Computed values

[DFT-PBE] Sn2GeSi3N8 (space group C2), (001) plane strained biaxially by -0.8%: longest distance from N to its first shell of neighbours = 2.035 Å, strain normal to the (001) plane = 0.501 %
[DFT-r2SCAN] Sc4InN5 (space group Immm), +1.2% uniaxial strain along [001]: longest distance from N to its first shell of neighbours = 2.344 Å, mean transverse strain = -0.243 %
[rev-vdW-DF2] BN (boron nitride) (space group Fmm2), uniaxially strained by -2% along [010]: longest distance from N to its first shell of neighbours = 1.450 Å, mean transverse strain = -0.003 %
[DFT-PBE] GeSi2N4 (space group P2_1/m), uniaxially strained by +1% along [001]: longest distance from N to its first shell of neighbours = 1.865 Å, mean transverse strain = -0.280 %
[DFT-PBEsol] YSc3AlInN6 (space group Pmm2), uniaxially strained by -0.8% along [100]: longest distance from N to its first shell of neighbours = 2.331 Å, mean transverse strain = 0.172 %
[DFT-PBEsol] Hf3Nb2WN6 (space group Cmmm): longest distance from N to its first shell of neighbours = 2.226 Å
[DFT-r2SCAN] HfZrN (space group Cmmm), uniaxially strained by -2% along [010]: longest distance from N to its first shell of neighbours = 2.259 Å, mean transverse strain = 0.459 %
[DFT-PBEsol] SbGaNP (space group Pm), uniaxially strained by +0.75% along [001]: longest distance from N to its first shell of neighbours = 2.310 Å, mean transverse strain = -0.214 %
[DFT-PBE] HfTi4N5 (space group Immm), under 8 GPa: longest distance from N to its first shell of neighbours = 2.185 Å, change in volume = -2.773 %
[DFT-PBE] Hf2CN (space group Pmmn), (100) plane strained biaxially by -1.6%: longest distance from N to its first shell of neighbours = 2.331 Å, strain normal to the (100) plane = 0.854 %
[DFT-PBE] Nb3N5 (space group Cmcm), +1.2% uniaxial strain along [100]: longest distance from N to its first shell of neighbours = 2.298 Å, mean transverse strain = -0.434 %
[DFT-PBE] Ga2AlN3 (space group Cm), (100) plane strained biaxially by -1.5%: longest distance from N to its first shell of neighbours = 1.978 Å, strain normal to the (100) plane = 1.095 %
[DFT-PBE] BiSbN2Cl2 (space group Cmmm), under 1.5 GPa: longest distance from N to its first shell of neighbours = 2.292 Å, change in volume = -2.148 %
[DFT-PBE] ZrNb2N3 (space group Immm), (100) plane strained biaxially by -1.2%: longest distance from N to its first shell of neighbours = 2.297 Å, strain normal to the (100) plane = 0.892 %
[DFT-PBEsol] Ta2NbN3 (space group Imm2), uniaxially strained by -0.75% along [010]: longest distance from N to its first shell of neighbours = 2.220 Å, mean transverse strain = 0.138 %
[DFT-r2SCAN] HfZr2Ti3N6 (space group C2/m), (001) plane strained biaxially by -0.5%: longest distance from N to its first shell of neighbours = 2.238 Å, strain normal to the (001) plane = 0.310 %
[DFT-PBEsol] GeSi5N8 (space group Pm), (001) plane strained biaxially by +1.5%: longest distance from N to its first shell of neighbours = 1.844 Å, strain normal to the (001) plane = -1.125 %
[DFT-r2SCAN] Ge3Si3N8 (space group Imm2), +1% biaxial strain in the (001) plane: longest distance from N to its first shell of neighbours = 1.992 Å, strain normal to the (001) plane = -0.786 %
[DFT-PBEsol] Hf2Zr3TiN6 (space group Cm), (001) plane strained biaxially by +0.5%: longest distance from N to its first shell of neighbours = 2.314 Å, strain normal to the (001) plane = -0.307 %
[DFT-PBE] In6AlBN2P6 (space group Imm2): longest distance from N to its first shell of neighbours = 2.257 Å
[DFT-PBE] LiSiNO (space group Pca21): longest distance from N to its first shell of neighbours = 1.774 Å
[DFT-PBE] Sc3InN4 (space group C2/m), uniaxially strained by -1.5% along [001]: longest distance from N to its first shell of neighbours = 2.354 Å, mean transverse strain = 0.305 %
[DFT-r2SCAN] Hf2TiCN2 (space group Imm2), (001) plane strained biaxially by +0.75%: longest distance from N to its first shell of neighbours = 2.272 Å, strain normal to the (001) plane = -0.409 %
[DFT-PBE] Si2N2O (disilicon dinitride oxide) (space group Cmc2_1), uniaxially strained by +1.2% along [010]: longest distance from N to its first shell of neighbours = 1.747 Å, mean transverse strain = -0.210 %